{"formula": "zirconium iron antimonide ZrFeSb", "sg": "P6_3mc, #186", "xc": "SevenNet-0 (machine-learned potential)", "C44 [GPa]": 44.34, "Poisson's ratio (Voigt–Reuss–Hill average)": 0.372, "longitudinal sound velocity v_l (polycrystalline) [km s⁻¹]": 4.541, "polycrystalline shear wave velocity [km s⁻¹]": 2.049, "Debye temperature (elastic) [K]": 260.2}
{"formula": "tantalum gallium phosphide Ta8GaP3", "sg": "P422, #89", "xc": "SevenNet-l3i5 (machine-learned potential)", "C44 [GPa]": 90.41, "Poisson's ratio (Voigt–Reuss–Hill average)": 0.345, "longitudinal sound velocity v_l (polycrystalline) [km s⁻¹]": 4.646, "polycrystalline shear wave velocity [km s⁻¹]": 2.262, "Debye temperature (elastic) [K]": 300.0}
{"formula": "Mn-Zn compound MnZn", "sg": "P4/mmm, #123", "case": "with the lattice vectors of MnAl", "lab value": "unstrained Mn0.50Zn0.50 (alloy, β1, CsCl type, Pm-3m): ordered moment = 3.4 μB (for Mn, canted, total Mn moment, neutron diffraction)", "xc": "HSE06", "C44 [GPa]": 78.55, "largest on-site spin moment [μ_B]": 4.241}
{"formula": "GeSi11", "sg": "P31m, #157", "xc": "GFN1-xTB (tight binding)", "C44 [GPa]": 33.75, "Poisson's ratio (Voigt–Reuss–Hill average)": 0.275, "theoretical Vickers hardness (H_v, empirical model) [GPa]": 6.536, "longitudinal sound velocity v_l (polycrystalline) [km s⁻¹]": 7.661, "polycrystalline shear wave velocity [km s⁻¹]": 4.268, "Debye temperature (elastic) [K]": 503.3}